Crystal  Space group  Method  γ_surf [J m-2]
Ba2IrO4(001) surface  I4/mmm  PBEsol  0.4
perovskite YGaO3(121) surface  Pnma  r²SCAN  1.4